DFT results

vdW-DF-C09 gives a sheet of Sn2Si2S4TeSe3 (remark: doubtful: it includes the strain energy of another functional's geometry) a mixing enthalpy ΔH_mix with respect to SnSiS2Se2 and SnSiS2Te2 in the same 2D structure of 5.139 meV/atom.